First-principles data

We ran DFT-r2SCAN on K2PbSi3O9 (space group P63/m) and found that its shear modulus is 36 GPa and its elastic modulus is 92 GPa.
When triclinic hafnium germanate (space group P1, No. 1) is calculated with DFT-r2SCAN, the shear modulus is 92 GPa and the elastic modulus is 242 GPa.
When triclinic Ni₇PdSi₈ (space group P1̄, No. 2) is calculated with DFT-r2SCAN, the shear modulus is 87 GPa and the elastic modulus is 225 GPa.
When rhombohedral As₂Ga₂Ge (space group R3m, No. 160) is calculated with DFT-r2SCAN, the shear modulus is 49 GPa and the elastic modulus is 119 GPa.
When full-Heusler Co₂FeSn is calculated with DFT-r2SCAN, the shear modulus is 85 GPa and the elastic modulus is 221 GPa.
We ran DFT-r2SCAN on triclinic F₁₃Nb₂Sc₂ (space group P1̄, No. 2) and found that its shear modulus is 31 GPa and its elastic modulus is 69 GPa.
We ran DFT-r2SCAN on La3BiSe3 (space group P213) and found that its shear modulus is 28 GPa and its elastic modulus is 72 GPa.
We ran DFT-r2SCAN on Ce2ZrN3 (space group P-3m1) and found that its shear modulus is 109 GPa and its elastic modulus is 268 GPa.
We ran r2SCAN+rVV10 on trigonal Bi₂NiO₁₄Se₂Te (space group P3̄1c, No. 163) and found that its shear modulus is 24 GPa and its elastic modulus is 63 GPa.
We ran DFT-r2SCAN on hexagonal CaSiZn (space group P6₃/mmc, No. 194) and found that its shear modulus is 49 GPa and its elastic modulus is 116 GPa.
We ran r2SCAN+rVV10 on monoclinic CuGdHg₆S₈Se₈Zn₈ (space group Cm, No. 8) and found that its shear modulus is 18 GPa and its elastic modulus is 49 GPa.
When Be4TeSe3 (space group P3m1) is calculated with r2SCAN+rVV10, the shear modulus is 52 GPa and the elastic modulus is 126 GPa.